Calculated properties

Crystal & Space group & Case & Theory & Remark & Result \\
\hline
fragmentation of gas-phase RuF2(CO)⁺ to CO⁺ and neutral RuF2 & - & - & ωB97M-V//ωB97X-D3(BJ) & not checked against measurements & dissociation energy (T = 0 K) 5.83 eV \\
rutile SnO2 & P4_2/mnm & Bi_Sn center, charge +1, atom: Sn with 6 O at 2.05 to 2.09 Å, 3.2 Å from the defect & r²SCAN ΔSCF & such values missed their lab check, which had only other elements & Sn 3d core-level shift relative to the perfect crystal 0.41 eV; initial-state contribution to the Sn 3d core-level shift relative to the perfect crystal 0.43 eV; final-state relaxation contribution to the Sn 3d BE shift from the perfect-lattice value -0.02 eV \\
clean TiN(100) & - & reaction [C2H5O]* + Hf(NMe2)4 → NMe2* + [C2H5O]Hf(NMe2)3 (Hf(NMe2)4 = tetrakis(dimethylamido)hafnium) at a full inhibitor layer of ethanol (bound by EtOH → C2H5O* + ½ H2; 6.7 per nm²), less one molecule per cell,, 1.78 nm² cell, gas at 10 Pa & transition-state theory on r²SCAN+rVV10 & not checked against measurements; other bonds change too; with estimated vibrations & log10 of the back-reaction rate constant in s⁻¹ at 250 °C -5.0 \\
TiSi2 & Fddd & Ti_Si center, with a the shortest axis and c the longest & PBEsol + dilute-defect thermodynamics & not checked against measurements & effective energy of formation of the defect at low temperature, stoichiometric crystal 2.48 eV \\
reaction MoO2(CH3C(O)CHC(CH2)O)(acac)* → MoO2(acac)* + CH3C(O)CHC(CH2)O* on Mo(111) & - & acac: acetylacetonate & harmonic transition-state theory on RPBE//rev-vdW-DF2 & - & log10(k_f/s⁻¹) at 200 °C 8.9; log10(k_f/s⁻¹) at 300 °C 9.7; log10(k_f/s⁻¹) at 400 °C 10.3; 300 °C reverse rate constant per site at unit coverages, log10(k/s⁻¹) 4.9 \\
Al-terminated θ-CuAl2(100) with 15.6 O atoms per nm², deposited at random and annealed & - & mean of 2 samples, cut with its top layer 1.09 Å above the next (Al) layer, 115 Å² surface cell & LAK + Boltzmann transport & the same calculation in r2SCAN missed its lab check on pure metals; the bare face reconstructs in this cell & fraction of drift momentum lost in surface scattering, 1 - p (0 if specular) 0.718; surface-scattering contribution to the resistivity–thickness product per surface, thick-film limit, averaged over current directions 10.67 μΩ cm nm; resistivity increase due to surface scattering times film thickness, per surface, for thick films carrying current along [001] 9.78 μΩ cm nm; resistivity increase due to surface scattering times film thickness, per surface, for thick films carrying current along [010] 11.57 μΩ cm nm \\
gas-phase dissociative ionization e⁻ + ScCl3(NHMe2) → ScCl2(NHMe2)⁺ + Cl + 2 e⁻ & - & - & B2GP-PLYP-D3(BJ)//ωB97X-D3(BJ) & not checked against measurements & thermochemical threshold at 0 K 11.37 eV \\
insertion Ta(CH3)3Cl2(g) + SiH2(g) → Ta(SiH2Cl)(CH3)3Cl(g) & - & - & ωB97X-D3(BJ) & - & bond length r(Ta–Cl) (reactant 1, reacting bond) 2.33 angstrom; MBO of the reacting Ta–Cl bond in reactant 1 1.11; Hirshfeld charge of Ta in the first reactant 0.68 e \\
amorphous In-Ga oxide (In:Ga = 1:5) & - & O atom (neighbours Ga at 1.86 Å (which has 4 O), Ga at 1.89 Å (5 O), Ga at 1.89 Å (4 O); H at 2.23 Å; 2.23 Å from the defect) at interstitial H (charge 0; as H on metal; nearest metals Ga at 2.1 Å, Ga at 2.1 Å, Ga at 2.6 Å, Ga at 3.0 Å and Ga at 3.1 Å) & LAK on r²SCAN geometries & a learned potential made the glass; this form is never the stable one in HSE06 & ¹⁷O a_iso -37.1 MHz; ¹⁷O hyperfine coupling A_xx (smallest-magnitude principal value) -23.0 MHz; ¹⁷O HFC tensor principal value of intermediate magnitude -23.2 MHz; largest-magnitude principal value of the ¹⁷O hyperfine tensor -65.2 MHz \\
the reaction CH2CCH2* + O* → CH2CCH* + OH* on Ru(0001) & - & - & harmonic transition-state theory on rev-vdW-DF2 & this method missed its lab check on barriers & common logarithm of the rate constant of the forward reaction in s⁻¹ per site, at 200 °C and unit coverages -1.1; common logarithm of the rate constant of the forward reaction in s⁻¹ per site, at 300 °C and unit coverages 1.4; common logarithm of the rate constant of the forward reaction in s⁻¹ per site, at 400 °C and unit coverages 3.1; 300 °C reverse rate constant per site at unit coverages, log10(k/s⁻¹) 2.8 \\
the reaction CH2CH* → CH2* + CH* on Al/Rh-terminated RhAl(110) & - & - & rev-vdW-DF2 & this method missed its lab check; the saddle has no imaginary mode on a rigid slab & transition-state energy relative to the adsorbed reactant 1.59 eV \\
bond scission of adsorbed AlH3I that gives AlH2I* and H* on copper (111) & - & - & harmonic transition-state theory on r²SCAN+rVV10//rev-vdW-DF2 & the same calculation in rev-vdW-DF2 missed its lab check on barriers; the path may not begin at the reactant's pose; the saddle is mainly another motion than the bond's breaking & 300 °C reverse rate constant per site at unit coverages, log10(k/s⁻¹) 10.3 \\
the reaction CH3N* → CH3* + N* on Si-terminated tetragonal WSi2(112) & - & - & rev-vdW-DF2 & this method missed its lab check & transition-state energy relative to the adsorbed reactant 1.97 eV \\
OH-terminated amorphous HfO2 (6.7 OH nm⁻²) & - & Hf atom (in C8H25HfN4; bonded to 4 N, and to 2 O of the surface) of reacted Hf(NMe2)4 (turned into C8H25HfN4 (with H from the slab, on Hf and O)), coverage 0.84 per nm² & r²SCAN+rVV10 & one small patch, and a learned potential made the glass; other products may be lower & shortest Hf–N bond length 2.07 angstrom; longest Hf-N bond distance 2.36 angstrom; shortest adsorbate–surface Hf–O distance 2.17 angstrom; longest Hf–O bond length to the surface 2.23 angstrom; vertical distance above the highest heavy atom of the adsorbate-free surface 0.4 angstrom \\
two-atom system of uncharged Hf and Ir in free space & - & lowest electronic state found, classical scattering by the repulsive part of the potential, by centre-of-mass energy & scalar-relativistic r²SCAN & not checked against measurements & transport cross-section σ_tr at E = 100 eV 5.01 Å²; transport cross-section σ_tr at E = 300 eV 3.47 Å²; transport cross-section σ_tr at E = 1000 eV 2.13 Å²; transport cross-section σ_tr at E = 3000 eV 1.27 Å² \\
the gas-phase reaction ReI6 → ReI5 + I & - & - & a collision-limit estimate on r²SCAN-D4//PBE0-D3(BJ) & not checked against measurements; the functionals disagree widely; a species has a lower, rearranged form & log10 of an upper bound on the high-pressure rate constant in s⁻¹ at 200 °C 11.2; log10 of an upper bound on the high-pressure rate constant in s⁻¹ at 300 °C 12.2; log10 of an upper bound on the high-pressure rate constant in s⁻¹ at 400 °C 12.8 \\
beta-Si3N4 & P63/m & H on N's site, 2c (on the threefold axis) N site, neutral, H relaxed off the site, 1e20 defects/cm³ & HSE06 (partly with r²SCAN force constants) + T-matrix and Boltzmann transport & the same calculation in r2SCAN missed its lab check; this method makes the pure crystal's conductivity far too high; rough, as an atom is too loosely held to be harmonic & avg. phonon-defect scattering rate (ΔIFC only, f = 2 THz) 7.5 ns⁻¹; avg. phonon-defect scattering rate (ΔIFC only, f = 3 THz) 240 ns⁻¹; avg. phonon-defect scattering rate (ΔIFC only, f = 4 THz) 200 ns⁻¹; avg. phonon-defect scattering rate (ΔIFC only, f = 6 THz) 91 ns⁻¹; avg. phonon-defect scattering rate (ΔIFC only, f = 8 THz) 110 ns⁻¹; avg. phonon-defect scattering rate (ΔIFC only, f = 12 THz) 90 ns⁻¹ \\
the reaction Al(CH3)Cl2* → Al(CH3)Cl* + Cl* on Ni(111) & - & - & harmonic transition-state theory on RPBE//rev-vdW-DF2 & a bond is so stretched that an adsorbate may be little more than its pieces & log10(k_f/s⁻¹) at 200 °C 12.4; log10(k_f/s⁻¹) at 300 °C 12.4; log10(k_f/s⁻¹) at 400 °C 12.4 \\
zinc-blende GaAs & - & F_As center, charge +2, F relaxed off the site & GGA-PBEsol & - & smallest eigenvalue of the on-site force-constant matrix of F 1.5 eV/Å²; on-site IFC of F (intermediate axis) 2.9 eV/Å²; on-site force constant of F along the stiffest direction 4.8 eV/Å² \\
c-Si & - & (In_Si–C_Si) defect complex, charge -1, C3v symmetry & RPBE at r²SCAN's lattice & - & average distance between the defect C and its 3 neighbouring Si atoms in a supercell of 64 lattice sites sampled at a single k-point 1.958 angstrom \\
adsorbate-free CoSi2(111) cut to expose an intact Si-Co-Si sandwich layer & - & Si atom (bonded to 2 H and 2 I) of intact adsorbed SiH2I2, coverage 0.91 per nm² & PBEsol ΔSCF on r²SCAN+rVV10 geometries & not checked against measurements; at best metastable, as a reacted form is lower & Si 2p3/2 core-level shift (CLS) referenced to Si with 2 H and 2 I neighbors in the free SiH2I2 molecule, with the adsorbate-free substrate's work function added -1.78 eV \\
the gas-phase dissociation Fe(CO)3(OH2) → Fe(CO)3 + H2O & - & - & ωB97M-V//ωB97X-D3(BJ) & not checked against measurements & BDE(0 K) 0.75 eV \\
hydroxylated m-ZrO2(-111) with 4.5 × 10¹⁴ bridging OH/cm² & - & reaction [C5H13O2Si]* + Ru(tmm)(CO)3 → [C5H13O2Si]Ru(tmm)(CO)2* + CO (Ru(tmm)(CO)3 = tricarbonyl(trimethylenemethane)ruthenium) at a full inhibitor layer of trimethoxy(propyl)silane (bound by Si(nPr)(OMe)3 + H* → SiC5H13O2* + CH4O; 2.3 per nm²), less one molecule per cell,, 1.33 nm² cell, gas at 10 Pa & transition-state theory on r²SCAN+rVV10 & not checked against measurements; from a constrained structure, not a true saddle; with estimated vibrations & log10 of the prefactor of the reaction from the adsorbed state in s⁻¹ at 250 °C 13.1; decadic logarithm of the rate coefficient in s⁻¹ for reaction out of the adsorbed state at 250 °C -22.1 \\
gas-phase protolysis TiCpCl3 + CH3OH → Ti(CH3O)CpCl2 + HCl & - & - & PW6B95-D3(BJ)//ωB97X-D3(BJ) & the same calculation in ωB97M-V missed its lab check on activation energies & activation enthalpy at 298 K relative to the separated reactants on the singlet surface 33.9 kJ mol⁻¹ \\